Computed values

Compound & Case & Functional & Remark & Smallest-magnitude principal component of A(²⁷Al) [MHz] & Principal ²⁷Al hyperfine coupling of second-largest magnitude [MHz] & Principal ²⁷Al hyperfine coupling of largest magnitude [MHz] \\
\hline
w-AlN & nearest-neighbor Sc(Al)–Si(Al) pair, charge 0, spin 1/2, about C1 symmetry, nucleus: Al with 4 N at 1.87 to 1.90 Å, 5.32 Å from the atom with the most spin & hybrid DFT (HSE06) & the isotropic part lacks core polarization & 32.4 & 32.5 & 36.1 \\
corundum (Al2O3) & nearest-neighbor Mg(Al)–Mg(Al) pair, charge 0, spin 1, about Ci symmetry, nucleus: Al with 6 O at 1.83 to 1.98 Å, 1.96 Å from the atom with the most spin, mean of 2 alike & hybrid DFT (HSE06) & the isotropic part lacks core polarization & -5.56 & -7.01 & -7.20 \\